| Compound | Case | Method | Remark | Result |
|---|---|---|---|---|
| amorphous InGaZnO4 of low density (5.24 g/cm³) | Zn atom (bonded to 4 O at 1.90 to 2.30 Å), defect-free, quenched sample 6 | LAK on r2SCAN geometries | such values missed their lab check; a learned potential made the glass | quadrupole coupling C_Q of ⁶⁷Zn 37.5 MHz |
| a-SiO2 (4.1 OH/nm²) | Mo(CO)6 adsorbed, slab cell with a surface area of 1.45 nm² | transition-state theory on HSE06-D3(BJ)//r2SCAN+rVV10 | not checked against measurements; one patch of a glass that a learned potential made; the slab has a lower form | Arrhenius activation energy of molecular desorption (250 °C) 0.78 eV; log10 of the rate constant of molecular desorption in s⁻¹ (150 °C) 8.3; log10 of the rate constant of molecular desorption in s⁻¹ (250 °C) 10.1; log10 of the rate constant of molecular desorption in s⁻¹ (350 °C) 11.3; log10 of the rate constant of molecular desorption in s⁻¹ (450 °C) 12.1 |